| Crystal | Space group | System | Functional | Remark | Result |
|---|---|---|---|---|---|
| anatase TiO2 | - | iridium atom occupying a titanium lattice site, at the chemical-potential limit giving the lowest formation energy, Δμ(Ir) = -0.66 eV, Δμ(Ti) = -7.8 eV (elemental references) | r2SCAN with HSE06 band edges | an unsure finite-size correction; not checked against measurements | E_f(q = +5, EF = E_VBM) -4.17 eV |
| monoclinic HfO2 | P2_1/c | interstitial manganese atom, at the chemical-potential limit giving the lowest formation energy, Δμ(Mn) = 0 eV (elemental reference) | r2SCAN with HSE06 band edges | a lower state may be missing; an unsure finite-size correction; not checked against measurements | E_f(q = +4, EF = E_VBM) -7.09 eV; E_f(q = +3, EF = E_VBM) -6.61 eV |